Computed values

tetragonal BiSb₅Sc₈ (I4̄, No. 82) was studied in MS2, where its density of states within about 0.4 eV of the Fermi energy equals 0.941 states/eV per atom.

Within HSE06, hexagonal C₂InZnZr₄ (P6̄m2, No. 187) is found to have a density of states within about 0.4 eV of the Fermi energy of 0.425 states/eV per atom.

orthorhombic NiPdV₂ (Cmmm, No. 65) was studied in HSE06, where its density of states within about 0.4 eV of the Fermi energy equals 0.613 states/eV per atom.

Within PBEsol, rhombohedral cobalt monogermanide (R3̄m, No. 166) is found to have a density of states within about 0.4 eV of the Fermi energy of 0.720 states/eV per atom, an electron spin polarization in an energy window around E_F of -39.45 %, a Voigt–Reuss–Hill shear modulus of 28.96 GPa, a Hill Young's modulus E_H of 82.30 GPa, a second-order elastic constant C11 of 216.6 GPa and a second-order elastic constant C12 of 156.4 GPa.

A silver dopant on a palladium site in rhombohedral GaPd₂RhSc₄ (R3̄m, No. 166) (1 in 8) was studied in HSE06, where its density of states within about 0.4 eV of the Fermi energy equals 0.428 states/eV per atom.

Within r2SCAN+D3(BJ), cubic Cu₃O₁₂V₄Y (Im3̄, No. 204) is found to have a density of states within about 0.4 eV of the Fermi energy of 0.348 states/eV per atom, an electron spin polarization in an energy window around E_F of 98.67 % and a maximum local spin moment of 0.925 μB.

A neutral vacancy on the molybdenum sublattice (site 2 of 3) in rhombohedral ordered W₀.₁₂₅Mo₀.₈₇₅ (R3̄m, No. 166) (32-atom cell) was studied in PBEsol (remark: doubtful), where its density of states within about 0.4 eV of the Fermi energy equals 0.602 states/eV per atom.

Within HSE06, a gold dopant on an iridium site in trigonal Ge₄Ir (P3₁21, No. 152) (1 in 6) is found to have a density of states within about 0.4 eV of the Fermi energy of 0.158 states/eV per atom.

Within HSE06, tetragonal Cr₂VW (P4/mmm, No. 123) is found to have a density of states within about 0.4 eV of the Fermi energy of 0.495 states/eV per atom.

Within r2SCAN, a chlorine dopant on a sulfur site in tetragonal FeRh₂S₄ (I4₁/amd, No. 141) (1 in 16) is found to have a density of states within about 0.4 eV of the Fermi energy of 0.579 states/eV per atom, an electron spin polarization in an energy window around E_F of -11.20 %, a total magnetic moment per cell of 7.63 μB and a maximum local spin moment of 2.498 μB.

Within HISS, a neutral interstitial nitrogen atom in trigonal Al₄Ge₂Y₃ (P31m, No. 157) (27-atom cell) is found to have a density of states within about 0.4 eV of the Fermi energy of 0.267 states/eV per atom.

Within BEEF-vdW, a silver dopant on a cobalt site in cubic AlCo₂Fe (Fm3̄m, No. 225) (6.25% Ag) is found to have a density of states within about 0.4 eV of the Fermi energy of 0.488 states/eV per atom, an electron spin polarization in an energy window around E_F of -20.37 %, a total magnetic moment per cell of 40.25 μB and a maximum local spin moment of 2.794 μB.

Within r2SCAN+SOC, Ta5Mo3 (Pmm2) is found to have a density of states within about 0.4 eV of the Fermi energy of 0.875 states/eV per atom.

tetragonal Fe₂S₂Tl (I4/mmm, No. 139) was studied in MS0, where its density of states within about 0.4 eV of the Fermi energy equals 0.460 states/eV per atom.

Within PBEsol, an yttrium dopant on a hafnium site (14-fold site) in hexagonal Al₃Hf₄ (P6/mmm, No. 191) (under +3% of biaxial strain in the (0001) plane, 25% Y) is found to have a density of states within about 0.4 eV of the Fermi energy of 0.664 states/eV per atom.

Within vdW-DF-cx, a gold dopant on an indium site in cubic In₂Pt (Fm3̄m, No. 225) (1 in 16) is found to have a density of states within about 0.4 eV of the Fermi energy of 0.394 states/eV per atom.